DFT results

According to DD-PBE0 on r²SCAN geometries, an extra Ru atom in fluorosilicate glass (SiOF) with 7% F (charge 0, mean over cells) (remark: not checked against measurements; the glass is a bond-switching model) has a barrier to diffuse 10 Å from its lowest-energy site of 1.02 eV.
At the r²SCAN on r²SCAN+rVV10 geometries level, an O atom (bonded to H and C, and to Rh of the surface) of intact adsorbed iPrOH on clean Rh(111) (adsorbate coverage of 1.01 per nm²) shows a Bader effective charge of oxygen in the ground state of -1.15 e, a QTAIM charge of O in the presence of the core hole, including the hole's charge of -0.83 e and an increase in the adsorbate's Bader electron population with the core hole (an overestimate of the charge transfer) of 0.42.
According to ωB97X-D3(BJ), gaseous SH(NMe2)⁺ (doublet, cation of: (dimethylamido)hydridosulfur) has a centre-to-ligand S–H distance of 1.345 Å, a distance between S and N of 1.630 Å and a bond angle ∠(H–S–N) of 97 degrees.
According to rev-vdW-DF2, cyclic C(CHCH)CHCHCHCH adsorbed on Al-terminated RuAl(100) (remark: this method missed its lab check) has a formation energy with CH4(g) and H2(g) as reference states of 7.21 eV.
According to PBEsol ΔSCF on r²SCAN geometries, the Ge–Cl complex (Ge_Si–Cl_i) in diamond cubic elemental silicon (charge +1, atom: Si with 1 Cl at 2.14 Å, 2 Si at 2.30 to 2.37 Å and 1 Ge at 2.37 Å, 2.1 Å from the defect) (remark: such values missed their lab check; one k-point can split like atoms by about 0.3 eV; the frozen core may make Si's shifts 10 to 20% too large) has a change in silicon 2p binding energy from its perfect-crystal value of 0.94 eV.
At the harmonic transition-state theory on optB88-vdW//rev-vdW-DF2 level, the elementary step Si2H6* → SiH3SiH2* + H* on Si-covered Ru(0001) with 11.8 preadsorbed Si atoms per nm² (simulation cell of 1.02 nm² in the surface plane) (remark: the same calculation in rev-vdW-DF2 missed its lab check on clean surfaces' barriers; the layer has a lower arrangement that the search missed) shows a log10(k_1/s⁻¹), forward step, T = 200 °C of 9.7, a log10(k_1/s⁻¹), forward step, T = 300 °C of 10.0, a log10(k_1/s⁻¹), forward step, T = 400 °C of 10.3 and a log10 of the reaction probability per gas-surface collision at 300 °C of -1.5.
According to LAK on r²SCAN geometries, an H atom (neighbours In at 1.92 Å (which has 5 O), In at 2.17 Å (5 O); nearest O at 2.53 and 2.60 Å) at an O vacancy holding two H (charge 0; as two H on metals; the missing O was bonded to 2 In and 2 Zn; nearest metals Zn at 2.1 Å, In at 2.2 Å, Zn at 2.6 Å, In at 3.2 Å and Ga at 3.4 Å) in amorphous InGaZnO4 of low density (5.24 g/cm³) (remark: such values missed their lab check, which had only other elements; a learned potential made the glass; includes a lasting rearrangement of the glass) has a ²H quadrupolar coupling constant (C_Q) of 0.034 MHz and a η_Q of 0.58.
According to TASK on r²SCAN geometries, crystalline germanium (Fd-3m) with 6.8×10²⁰ cm⁻³ of thallium impurities occupying 1.56% of the lattice sites (periodic dopants in the neutral charge state, undoped r2SCAN lattice vectors, spin-orbit effects omitted, bottom of the conduction band taken at L) (remark: the same calculation in HSE06 missed its lab check) has an absorption-edge upshift ΔE (undoped host + jellium, same hole concentration p) of 0.678 eV, an optical effective mass m*_opt of the dopant-free host with as many holes and a uniform neutralizing background of 0.268 m₀ and an unscreened plasma energy E_p of the host crystal with the same hole density compensated by jellium instead of dopant ions of 1.87 eV.
At the r²SCAN + transition-state theory with a kT/h prefactor level, an O vacancy in the near-interface region of SiO2 on polar-face 4H-SiC (5.2 Å into the amorphous SiO2 from interface 1, the Si face, (0001), of 4H-SiC against SiO2, total charge 0, reaction: Si-Si + H2 → Si-H + H-Si) (remark: one path at one site in one model; not checked against measurements) shows a log10 of the forward rate constant (s⁻¹) from the ZPE-corrected barrier at 125 °C of -13.0, a log10 of the forward rate constant (s⁻¹) from the ZPE-corrected barrier at 400 °C of -2.2, a log10(k_reverse [s⁻¹]) at 125 °C, incl. ZPE of -27.2 and a log10(k_reverse [s⁻¹]) at 400 °C, incl. ZPE of -10.6.
At the r²SCAN-D4//ωB97X-D3(BJ) level, the gas-phase ion-pair formation e⁻ + GaH(NMe2)2 → Ga(NMe2)2⁺ + H⁻ + e⁻ (remark: not checked against measurements) shows a minimum energy thermochemically required for the reaction at 0 K of 8.98 eV.
According to transition-state theory on ωB97M-V//r²SCAN+rVV10, the reaction SiH2(g) + CH3* → CH2(SiH3)* (insertion in a surface bond) at a surface C atom at a step's edge on bilayer-stepped 4H-SiC(0001), otherwise H-saturated (H on an adjacent C, 2.62 nm² surface cell) (remark: not checked against measurements) has a log10 of the rate constant in s⁻¹ from the adsorbed state at 1100 °C of 7.5, a log10 of the rate constant in s⁻¹ from the adsorbed state at 1350 °C of 8.3 and a log10 of the rate constant in s⁻¹ from the adsorbed state at 1600 °C of 8.8.
According to RPBE on rev-vdW-DF2 geometries, one Na atom on suspended single-layer 1H-TaS2 with one O substituting for S on the upper side (remark: the same calculation in r2SCAN+rVV10 missed its lab check) has a binding energy at the global-minimum site with respect to the free atom, positive if bound of 2.88 eV, a transition-state energy relative to the isolated atom, for passage through the sheet of 1.80 eV, an energy change from an adatom on the pristine sheet to the most stable site of -0.18 eV and an energy difference between the penetration transition state and an adatom on the pristine sheet, positive if the transition state is higher of 4.49 eV.
According to r²SCAN+rVV10, the reaction O-Sn(NMe2)3* + NH3 → O-Sn(NH2)(NMe2)2* + HNMe2 (co-reactant's ligand exchange; following O-H* + Sn(NMe2)4 → O-Sn(NMe2)3* + HNMe2; the grafted Sn is bonded to one O of the surface) on OH-terminated α-cristobalite SiO2(101), 4.9 single SiOH/nm² (1.63 nm² slab cell) has a Sn-N bond length of the newly formed bond in the product of 2.03 Å and a H-O bond length of the newly formed bond in the product of 0.99 Å.
According to ωB97M-V/SMD//B3LYP-D4 with no outer waters, aqueous [Cu(C3H4N2)(OH)(H2O)3]⁺ (square pyramidal, doublet, ligand bound by 1 ring N, protonated at ring N; ligand, in any protonation state: pyrazole) has a Wiberg bond index between Cu and the ring N of the ligand of 0.25, a Wiberg bond order of the Cu–hydroxide bond of 0.34, a lowest Cu–OH2 Wiberg bond index of 0.06 and a largest Cu–O(water) Wiberg bond index of 0.15.
At the B2GP-PLYP-D3(BJ)//ωB97X-D3(BJ) level, the gas-phase dissociative ionization e⁻ + BMe2(CH2tBu) → BMe2 + CH2tBu⁺ (rearranged) + 2 e⁻ (remark: not checked against measurements) shows a minimum energy thermochemically required for the reaction at 0 K of 10.61 eV.
According to ωB97M-V/SMD//B3LYP-D4 with no outer waters, the aqueous species CoCl2(OH)(H2O)2⁻ (trigonal bipyramidal, quartet) has a HOMO energy of -9.174 eV, an E_LUMO (possibly a diffuse state) of 0.701 eV, a gas-to-solution transfer energy (continuum solvent model) of -279.8 kJ mol⁻¹ and a magnitude of the dipole moment with the center of mass as origin of 2.23 D.